DFT results

According to DD-PBE0 on HSE06 geometries, Mo on Al's site in wurtzite AlN (P63mc) (charge -1, spin 2, about C1 symmetry, nucleus: N with 3 Al at 1.86 Å and 1 Mo at 2.12 Å, 2.12 Å from the atom with the most spin) has an isotropic ¹⁴N hyperfine coupling a of -1.64 MHz, an axial ¹⁴N hyperfine coupling b (A∥ = a + 2b) of -0.77 MHz, a quadrupole coupling eQVzz/h of ¹⁴N of 0.63 MHz and a net spin on the atom (in its Voronoi cell) of 0.124 electrons.